crystal & space group & system & method & E$_{surf}$ [J/m^2] \\
\hline
(114)-oriented α-molybdenum monoboride surface & - & - & r²SCAN & 3.06 \\
trigonal silver dithionate (AgSO$_{3}$) & No. 150 & (11$\bar{2}$0) surface & r²SCAN+rVV10 & 0.34 \\
(11$\bar{2}$)-oriented monoclinic Ga$_{9}$Ge$_{2}$SiBiAs$_{5}$ surface & No. 5 & - & r²SCAN & 0.58 \\
(100)-oriented high-pressure orthorhombic tungsten(IV) oxide surface & - & - & r²SCAN+U & 1.70 \\
(113)-oriented triclinic (N$_{2}$O)(SO$_{2}$F$_{2}$)$_{2}$ surface & No. 1 & - & r²SCAN+rVV10 & 0.12 \\
LaAcB4C2 & R-3m & (10-17) surface & r²SCAN & 1.29 \\
(311)-oriented orthorhombic Cs$_{2}$GeCl$_{4}$ surface & No. 42 & - & r²SCAN+rVV10 & 0.20 \\
(10$\bar{1}$1)-oriented zirconium thallium carbide MAX phase surface & - & - & r²SCAN & 1.83 \\